[rev-vdW-DF2] pristine Mo(110), ordered monolayer of the phosphonic acid C8H19O3P (R-PO(OH)2 → RPO3* + H2, R = octyl), 3.58 molecules/nm², 1 per cell: number of gauche defects in the tails = 0 per cell, mean molecule–substrate bond count = 5 per molecule, mean molecule–substrate oxygen–molybdenum bond distance = 2.25 angstrom